According to PET-MAD-S 1.6 (machine-learned potential), KLiPb$_{2}$Cl$_{6}$ in P4/mmm (remark: without LO-TO splitting) has an ω$_{max}$(Γ) of 264 cm^-1. At the PET-OMat-S (machine-learned potential) level, FePdGeSi in P2$_{1}$ (remark: without LO-TO splitting) shows an ω$_{max}$(Γ) of 382 cm^-1. According to MACE-MPA-0+D3(BJ) (machine-learned potential), MgCd2ZnSe4 in Cm (remark: without LO-TO splitting) has an ω$_{max}$(Γ) of 277 cm^-1. According to EAM (force field), CuAl in P-6m2 ([0001] axis strained uniaxially by -1.5%) (remark: without LO-TO splitting) has an ω$_{max}$(Γ) of 307 cm^-1.